Calculated properties

At the r2SCAN+rVV10 level, a (0 1 1) slab of orthorhombic SrYCuTe3 (Cmcm) shows a specific surface energy of 0.51 J/m².

At the DFT (r2SCAN) level, a (21-30) slab of hexagonal Sr2Rh12Bi7 (P-6) shows a specific surface energy of 0.99 J/m².

According to DFT (r2SCAN), a (1 1 2) slab of orthorhombic LiMg3Ga3 (Cmcm) has a specific surface energy of 0.68 J/m².

According to DFT (r2SCAN), the (101) surface of Hf3Al2 (P42/mnm) has a specific surface energy of 1.94 J/m².

According to r2SCAN+rVV10, a (1 1 0) slab of orthorhombic SrZnF4 (Cmc21) has a specific surface energy of 0.82 J/m².

According to r2SCAN+rVV10, the (001) surface of MgZnSn2As4 (I-4) has a specific surface energy of 0.87 J/m².

At the DFT (r2SCAN) level, a (3 1 0) slab of orthorhombic Pb3O2Se (Cmcm) shows a specific surface energy of 0.14 J/m².

At the DFT (r2SCAN) level, the (01-12) surface of Y2Mn5Co12 (R-3m) shows a specific surface energy of 1.82 J/m².

According to DFT (r2SCAN), a (3 0 -1) slab of monoclinic Mg2Si2As3P (C2) has a specific surface energy of 0.78 J/m².

According to DFT (r2SCAN), a (01-18) slab of rhombohedral Ag6Au7 (R-3m) has a specific surface energy of 0.86 J/m².

According to DFT (r2SCAN), a (1 3 0) slab of clinoenstatite-type magnesium metagermanate has a specific surface energy of 1.13 J/m².

At the DFT (r2SCAN) level, the (100) surface of BeCdSi2Sb4 (I-4) shows a specific surface energy of 0.51 J/m².

According to DFT (r2SCAN), a (0 0 1) slab of triclinic Na4Ge2Te5 (P-1) has a specific surface energy of 0.23 J/m².

At the DFT (r2SCAN) level, a (1 0 0) slab of CuAu-type InGaAs2 shows a specific surface energy of 0.62 J/m².

According to DFT (r2SCAN), a (2 0 1) slab of tetragonal BaCaTi2O6 (P4/mmm) has a specific surface energy of 1.08 J/m².

According to r2SCAN+rVV10, a (1 0 1) slab of orthorhombic Na3Cd2In9 (Immm) has a specific surface energy of 0.64 J/m².